{"formula": "monoclinic PtSeTe", "sg": "C2/m", "xc": "optB88-vdW", "DOS within ~0.2 eV of E_F [states/eV per atom]": 0.385}
{"formula": "r-Al₂Ti", "case": "+3% biaxial strain in the (001) plane, other dimensions held", "xc": "TPSS", "DOS within ~0.4 eV of E_F [states/eV per atom]": 0.482}
{"formula": "triclinic B₄Mo₃V", "sg": "P1̄", "xc": "HSE06", "remark": "doubtful: it includes the strain energy of another functional's geometry", "energy relative to the ordered Pm structure [meV/atom]": 6.678}
{"formula": "monoclinic In₂O₇Ti₂", "sg": "C2/m", "xc": "r²SCAN", "atomic volume [Å³ per atom]": 13.8}
{"formula": "cubic perovskite strontium metasilicate", "case": "-1.5% biaxial strain in the (001) plane, other dimensions held", "xc": "TASK", "calculated energy gap [eV]": 5.71}
{"formula": "orthorhombic S₄SnW", "sg": "Pmma", "xc": "PBEsol", "remark": "doubtful: the cells may differ in a second way, such as a distortion that only some of them made, so their differences needn't come from the stated change", "DOS within ~0.4 eV of E_F [states/eV per atom]": 0.326}
{"formula": "hexagonal PdSe₂Ti₆", "sg": "P6̄2m", "xc": "PET-OMat-S (machine-learned potential)", "remark": "without LO-TO splitting", "ω_max(Γ) [cm⁻¹]": 294}
{"formula": "CsKLaBiS4", "sg": "P2/m", "xc": "PBEsol", "remark": "doubtful", "electron effective mass m* [mₑ]": 0.44}
{"formula": "CaYSe2", "sg": "R-3m", "xc": "r²SCAN", "density [g/cm^3]": 4.805, "⟨d_NN⟩ [Å]": 2.908}
{"formula": "Pb2CdBr6", "sg": "P-31m", "case": "-1.5% uniaxial strain along [11-20], other dimensions held", "xc": "DSH", "calculated energy gap [eV]": 4.37}
{"formula": "ZrCrIr6", "sg": "P4/mmm", "xc": "r²SCAN", "remark": "doubtful", "orbital contribution to the magnetic moment of the most magnetic element [Bohr magnetons]": 0.017}
{"formula": "cubic PbSn₃Te₄", "sg": "Pm3̄m", "xc": "MACE-MPA-0 (machine-learned potential)", "ΔH_f [eV atom⁻¹]": -0.34}